Computed values

With r2SCAN+rVV10//PBE0-D3(BJ), we obtain for the gas-phase reaction Co(Me-amd)2 → Co + CH3NC(CH3)N(CH3)N(CH3)C(CH3)NCH3 (Me-amd: N,N'-dimethylacetamidinate) (remark: not checked against measurements; a ground state's spin is unsure) a ΔH_298K of reaction of 473.5 kJ mol⁻¹.
Calculations on the gas-phase protolysis WH2Cp2 + HCl → WHCp2Cl + H2 with PW6B95-D3(BJ)//ωB97X-D3(BJ) (remark: the same calculation in ωB97M-V missed its lab check on transition metals' reaction enthalpies) yield a 298 K reaction enthalpy of -59.5 kJ mol⁻¹.
With CCSD(T)//PBE0-D3(BJ), we obtain for the gas-phase reaction AlH2(CH3) → AlH(CH3) + H (remark: not checked against measurements) a ΔH_298K of reaction of 356.1 kJ mol⁻¹.
Calculations on the gas-phase reaction Ti(OtBu)4 + NH3 → Ti(NH2)(OtBu)3 + tBuOH with ωB97M-V//PBE0-D3(BJ) (remark: not checked against measurements) yield a ΔH_298K for the reaction of 74.5 kJ mol⁻¹, a reaction Gibbs energy, ΔrG, at T = 298 K and p = 1 bar of 61 kJ mol⁻¹, a reaction Gibbs energy, ΔrG, at T = 500 K and p = 1 bar of 48 kJ mol⁻¹ and a reaction Gibbs energy, ΔrG, at T = 700 K and p = 1 bar of 35 kJ mol⁻¹.
Calculations on the gas-phase abstraction reaction of H atoms with TiF4 to give TiF3 and HF with ωB97M-V//ωB97X-D3(BJ) (remark: this method missed its lab check on transition metals' reaction enthalpies) yield a 298 K reaction enthalpy of -26.5 kJ mol⁻¹, a reaction Gibbs free energy (T = 100 °C, p = 1 bar) of -46.4 kJ mol⁻¹, a reaction Gibbs free energy (T = 200 °C, p = 1 bar) of -51.3 kJ mol⁻¹, a reaction Gibbs free energy (T = 300 °C, p = 1 bar) of -55.9 kJ mol⁻¹ and a reaction Gibbs free energy (T = 400 °C, p = 1 bar) of -60.3 kJ mol⁻¹.
Calculations on the gas-phase reaction Al(C2H5)2Cp → Al(C2H5)2 + Cp with PBE0-D3(BJ) (remark: not checked against measurements) yield a ΔH_298K of reaction of 330.5 kJ mol⁻¹ and a reaction entropy at 298 K and 1 bar of 199 J/(mol K).
Calculations on the gas-phase reaction O3 → O2 + O with RPBE//PBE0-D3(BJ) (remark: not checked against measurements) yield a ΔH_298K of reaction of 134.7 kJ mol⁻¹.
With r2SCAN-D4//ωB97X-D3(BJ), we obtain for the gas-phase reaction Hf(CH3)2Cp2 + Si(OH)(OSiH3)3 → Hf(OSi(OSiH3)3)(CH3)2Cp + CpH (second reactant: a molecular model of a lone silanol; surface modeled: silica) (remark: not checked against measurements) a 298 K reaction enthalpy of -20.9 kJ mol⁻¹.
With r2SCAN-D4//ωB97X-D3(BJ), we obtain for the gas-phase oxidative addition Ru(cod)(CO)2 + H2 → RuH2(cod)(CO)2 (cod: 1,5-cyclooctadiene) (remark: the same calculation in ωB97M-V missed its lab check on transition metals' reaction enthalpies) a 298 K reaction enthalpy of -77.0 kJ mol⁻¹.
With ωB97M(2)//PBE0-D3(BJ), we obtain for the gas-phase reaction Ru(dmpd)2 → Ru(dmpd) + dmpd (dmpd: 2,4-dimethylpentadienyl) (remark: not checked against measurements; far from the other functionals) a ΔH_298K of reaction of 506.0 kJ mol⁻¹.
Calculations on the gas-phase reaction GeH3Et → GeH2 + C2H6 with r2SCAN-D4//PBE0-D3(BJ) (remark: not checked against measurements) yield a ΔH_298K for the reaction of 144.7 kJ mol⁻¹.
With optB88-vdW//PBE0-D3(BJ), we obtain for the gas-phase reaction CH3CHCHCCH → CH3CCCCH + H2 (remark: not checked against measurements) a ΔH_298K of reaction of 143.8 kJ mol⁻¹.
Calculations on the gas-phase reaction InH2(OEt) → InH2(OH) + C2H4 with r2SCAN-D4//PBE0-D3(BJ) (remark: not checked against measurements) yield a ΔH_298K for the reaction of 59.0 kJ mol⁻¹.
With PBE0-D3(BJ)//ωB97X-D3(BJ), we obtain for the gas-phase formation of SiH2ClI and AlClI2 from SiH2Cl2 and AlI3 via ligand exchange (remark: not checked against measurements) a 298 K reaction enthalpy of 7.1 kJ mol⁻¹.
Calculations on the gas-phase reaction GaCl2(NHtBu) → GaCl2(NH2) + Me2C=CH2 with ωB97M(2)//PBE0-D3(BJ) (remark: not checked against measurements) yield a ΔH_298K for the reaction of 67.9 kJ mol⁻¹.
Calculations on the homogeneous gas reaction SiBr4 + SiCl3 → SiBr3 + SiBrCl3 (abstraction route) with CCSD(T)//ωB97X-D3(BJ) yield a 298 K reaction enthalpy of -14.3 kJ mol⁻¹.
With ωB97M-V//PBE0-D3(BJ), we obtain for the gas-phase reaction Hf(NiPr2)(OMe)3 → Hf(NHiPr)(OMe)3 + propene (remark: not checked against measurements) a ΔH_298K for the reaction of 69.6 kJ mol⁻¹, a reaction Gibbs energy, ΔrG, at T = 298 K and p = 1 bar of 10 kJ mol⁻¹, a reaction Gibbs energy, ΔrG, at T = 500 K and p = 1 bar of -31 kJ mol⁻¹ and a reaction Gibbs energy, ΔrG, at T = 700 K and p = 1 bar of -71 kJ mol⁻¹.
With CCSD(T)//PBE0-D3(BJ), we obtain for the gas-phase reaction Rh(hfac)(CO)2 → Rh(CO)2 + hfac (hfac: hexafluoroacetylacetonate) (remark: not checked against measurements) a ΔH_298K of reaction of 444.7 kJ mol⁻¹.
With ωB97M-V//PBE0-D3(BJ), we obtain for the gas-phase reaction InH2(iPr) → InH + C3H8 (remark: not checked against measurements) a ΔH_298K for the reaction of -32.9 kJ mol⁻¹, a reaction Gibbs energy, ΔrG, at T = 298 K and p = 1 bar of -68 kJ mol⁻¹, a reaction Gibbs energy, ΔrG, at T = 500 K and p = 1 bar of -93 kJ mol⁻¹ and a reaction Gibbs energy, ΔrG, at T = 700 K and p = 1 bar of -116 kJ mol⁻¹.
Calculations on the gas-phase abstraction reaction of Br atoms with SiH4 to give SiH3 and HBr with r2SCAN-D4//ωB97X-D3(BJ) yield a 298 K reaction enthalpy of 2.1 kJ mol⁻¹.
With PBE0-D3(BJ), we obtain for the gas-phase reaction Ti(NEtMe)(OMe)3 → TiH(OMe)3 + MeN=CHMe (remark: not checked against measurements) a ΔH_298K for the reaction of 174.8 kJ mol⁻¹ and a reaction entropy at 298 K and 1 bar of 167 J/(mol K).
With PBE0-D3(BJ), we obtain for the gas-phase reaction MoOCl4 → MoCl4 + O (remark: not checked against measurements) a ΔH_298K of reaction of 435.4 kJ mol⁻¹ and a reaction entropy at 298 K and 1 bar of 154 J/(mol K).
Calculations on the gas-phase reaction Mg(OEt)2 + NH3 → Mg(NH2)(OEt) + EtOH with r2SCAN-D4//PBE0-D3(BJ) (remark: not checked against measurements) yield a ΔH_298K for the reaction of 61.6 kJ mol⁻¹.
Calculations on the gas-phase reaction ZrCl4 → ZrCl3 + Cl with ωB97M-V//PBE0-D3(BJ) (remark: not checked against measurements) yield a ΔH_298K of reaction of 473.1 kJ mol⁻¹.